## amorphous indium zinc oxide with an atomic In:Zn ratio of 1:2, O atom (bonded to 2 In and 2 Zn at 1.94 to 2.20 Å), melt-quench model no. 6, without defects
r2SCAN with semicore states results
remark: such values missed their lab check; a learned potential made the glass
C_Q (e²qQ/h) of ¹⁷O: -2.04 MHz

## cubic RuAl (space group Pm-3m, #221), random distribution of Ge on the Al sublattice, 6.1 defects per 100 lattice sites, i.e. 12% of the Al sublattice
DFT-PBEsol results
typical d<sub>NN</sub>(Ge–Ge): 3.82 Å
typical nearest-neighbor distance from Ge to Al: 2.97 Å
typical nearest-neighbor distance from Ge to Ru: 2.54 Å
typical d<sub>NN</sub>(Al–Al): 2.94 Å
typical nearest-neighbor distance from Al to Ru: 2.57 Å
typical d<sub>NN</sub>(Ru–Ru): 2.95 Å